DFT results

compound	symmetry	case	functional	remark	highest-frequency Γ mode without LO–TO splitting [cm⁻¹]
Mg3Cu2In	P4/mmm	+1.5% biaxial strain in the (001) plane, other dimensions held	r²SCAN	doubtful: the k-mesh, or the interpolation on it, may be too coarse; without LO-TO splitting	258
LuScTa2O8	C2	-	PBEsol	without LO-TO splitting	806
orthorhombic B$_{5}$N$_{2}$As$_{3}$	Imm2, No. 44	-	PBEsol	without LO-TO splitting	945
Mg2Sc6O	Fm-3m	-	HSEsol	without LO-TO splitting	374
tetragonal ordered Sn$_{0.125}$Ge$_{0.75}$Si$_{0.125}$	I$\bar{4}$, No. 82	+3% biaxial strain parallel to (001), zero out-of-plane strain	GFN1-xTB (tight binding)	without LO-TO splitting	263
tetragonal scandium zirconium oxide Sc$_{4}$ZrO$_{4}$	I4/m, No. 87	-	PBEsol	without LO-TO splitting	484
MgZr3As	Pm-3m	-	LDA	without LO-TO splitting	401
GaNbO4	C2/m	-	r²SCAN	without LO-TO splitting	919
orthorhombic InAl$_{4}$P$_{3}$As$_{2}$	Imm2, No. 44	(001)-plane biaxial strain: -2.4%	HSE06	without LO-TO splitting	464
trigonal magnesium lanthanum arsenide Mg$_{2}$LaAs$_{2}$	P$\bar{3}$m1, No. 164	-	PBEsol	without LO-TO splitting	274
Li3Tl2Br5	C2/m	+0.5% biaxial strain in the (001) plane	r²SCAN	without LO-TO splitting	342
tetragonal Bi$_{2}$O$_{2}$Se (bismuth oxyselenide)	I4/mmm, No. 139	+3% biaxial strain parallel to (100), zero out-of-plane strain	HSE06	without LO-TO splitting	412